Computed values

LC-ωPBE-D3(BJ)/SMD//B3LYP-D4 run on aqueous Si–O hydrolysis (cluster: Si(OH)3-OSiH3, model for: SiO2, reagent: H2O, assisting species: NH3), 3 additional explicit water molecules, 1 M etchant, associative mechanism (remark: this method missed its lab check; the change with temperature is unreliable) finished: log10 k (Eyring, per bond, k in s⁻¹, 80 °C, 1 M etchant) = 1.5
scalar-relativistic Hartree-Fock run on single gas-phase pair of neutral Hf and Pb atoms, lowest electronic state found, relative to the separated-atom limit (remark: not checked against measurements; lacks spin-orbit coupling, which matters here) finished: two-body interaction energy at 2 Å separation = 6.818 eV, two-body interaction energy at 2.2 Å separation = 2.723 eV, two-body interaction energy at 2.4 Å separation = 0.347 eV
transition-state theory on rev-vdW-DF2 on r2SCAN+rVV10 geometries run on amorphous TiO2, one H2O molecule (remark: not checked against measurements; a learned potential made the glass; for the intact gas, which may also react with the glass; uncertain by an order of magnitude or more; a real film may be far more permeable; in some cells the gas reacts beyond the saddle, or a lower path may be missing, or the gas only turns or shifts at the saddle) finished: log10 of the permeability coefficient in mol/(m·s·Pa) at infinite dilution and 200 °C, median over 5 simulation cells = -33.7, log10 of the permeability coefficient in mol/(m·s·Pa) at infinite dilution and 400 °C, median over 5 simulation cells = -28.5
rev-vdW-DF2 run on C(CCH2)CHCHCHCH ring adsorbed on Al/Ir-terminated IrAl(110) finished: d_min(C–Ir), adsorbate C to surface Ir = 2.15 Å, d_min(C–Al), adsorbate C to surface Al = 2.15 Å, length of the longest C-C bond within the adsorbed species = 1.50 Å
ωB97M-V//ωB97X-D3(BJ) run on gas-phase dissociation C6H5I⁺ → C6H4I⁺ (SMILES Ic1[c]cccc1) + H, parent molecule: iodobenzene (remark: not checked against measurements) finished: D(0 K) = 4.39 eV
r2SCAN-D4//ωB97X-D3(BJ) run on loss of Cl⁻ from SiCl2I2 on gas-phase electron attachment to leave neutral SiClI2 (remark: not checked against measurements) finished: 0 K thermochemical limit for the reaction = 0.70 eV
PBEsol run on hydroxylated β-Ga2O3(010), with 5.8 terminal OH and 5.8 bridging OH per nm², band of the O-H stretch of hydrogen-bonded OH bonded to two Ga (the highest in wavenumber of 4 such; 2 modes per cell), 1.4 nm² cell (remark: not checked against measurements) finished: absolute IR intensity A per cell (E-field perpendicular to the surface) = 95 km/mol
HSE06 on r2SCAN geometries run on reduced-density amorphous InGaZnO4 (ρ = 5.53 g cm⁻³), O atom (bonded to 1 In, 1 Ga and 2 Zn; 3.39 Å from the defect) at an O vacancy (charge 0; the missing O was bonded to 2 In and 1 Ga; nearest metals In at 1.5 Å, In at 2.0 Å, Ga at 2.9 Å, Ga at 3.2 Å and In at 3.2 Å) (remark: such values missed their lab check; a learned potential made the glass) finished: C_Q (e²qQ/h) of ¹⁷O = 2.88 MHz
B2GP-PLYP-D3(BJ)//ωB97X-D3(BJ) run on the gas-phase dissociative ionization e⁻ + SnCl3(OEt) → SnCl2(OEt) + Cl⁺ + 2 e⁻ (remark: not checked against measurements) finished: 0 K thermochemical limit for the reaction = 16.42 eV
rev-vdW-DF2 run on adsorbed CCHCHCHCHCC on Ru(10-15) finished: d_min(C–Ru), adsorbate C to surface Ru = 1.96 Å, length of the longest C-C bond within the adsorbed species = 1.46 Å
r2SCAN+rVV10 run on AlEt3 adsorbed on AlN(0001), with NH2 on three in four of the top Al atoms and NH3 on the rest, coverage 1.00 per nm², intact (remark: not checked against measurements; the slab has an unscreened polarization field; counts from the monomer, though the vapour can be largely dimers) finished: E_ads (negative for stable adsorption) = -1.26 eV
r2SCAN run on P21/c monoclinic phase of Hf0.5Zr0.5O2 with Y dopants on 6.25% of cation sites and Ta co-dopants on 6.25%, on a (001) polar-phase template at -2% epitaxial strain, in its own energetically favored orientation, one Hf14Zr14Y2Ta2O64 quasirandom configuration (remark: not checked against measurements) finished: average clamped static dielectric constant = 18.4, static permittivity normal to the film at fixed strain, with its long axis along the film's normal and its twofold axis in the film's plane = 15.6, one third of the trace of the optical dielectric tensor = 4.74, smallest principal component of the clamped static dielectric tensor = 15.3, intermediate principal low-frequency dielectric constant at constant strain, ionic plus electronic = 19.6, greatest principal value of the static relative permittivity tensor at zero strain change = 20.3
ωB97M-V//ωB97X-D3(BJ) run on the gas-phase dissociative electron attachment e⁻ + nPrSH → CH2CH2SH + CH3⁻, parent molecule: 1-propanethiol (remark: not checked against measurements) finished: 0 K thermochemical limit for the reaction = 3.71 eV
PBEsol ΔSCF on r2SCAN+rVV10 geometries run on Mo(110), with half a layer of O in threefold hollows (2×1), C atom (bonded to O and Ru, and to 3 Mo of the surface) of intact adsorbed tricarbonyl(2,3-dimethylbutadiene)ruthenium, coverage 0.89 per nm² (remark: its lab check passed, but had no case like this; at best metastable, as a reacted form is lower) finished: Fermi-referenced C 1s XPS binding energy calibrated to a single measured peak = 284.87 eV
B2GP-PLYP-D3(BJ)//ωB97X-D3(BJ) run on gas-phase dissociative ionization e⁻ + GeH2(NCMe) → GeH(NCMe) + H⁺ + 2 e⁻, NCMe: acetonitrile (remark: not checked against measurements) finished: 0 K thermochemical limit for the reaction = 16.43 eV
a mean-field microkinetic model on optB88-vdW//rev-vdW-DF2 (worse than guessing on published processes) run on thermal ALD of Ni2Si on Ni-terminated δ-Ni2Si(100) (axes b < a < c) from Ni(tmeda)Cl2, then SiH2Cl2, doses: 10 Pa for 2 s then 100 Pa for 10 s, with 5 s purges, tmeda: tetramethylethylenediamine (remark: this model missed its lab check; growth from the precursor alone may be false; the model has no sink for the precursor's carbon, so any that stays limits growth; some by-products' volatility is assumed; saturation is unsure, as dense layers rebuild the surface; self-limited growth, off the film's composition; the amount may depend on the film's assumed reach) finished: net number of Ni atoms deposited per unit area per cycle at 100 °C = 15 atoms/nm², net number of Si atoms deposited per unit area per cycle at 100 °C = 30 atoms/nm², net number of Ni atoms deposited per unit area per cycle at 200 °C = 24 atoms/nm², net number of Si atoms deposited per unit area per cycle at 200 °C = 48 atoms/nm²